{"compound": "tetragonal AgLaF₄(101) slab", "space_group": "P4/mmm", "system": "film 13.2 angstroms in thickness", "method": "HSE06 hybrid DFT", "E_surf [J/m^2]": 0.33}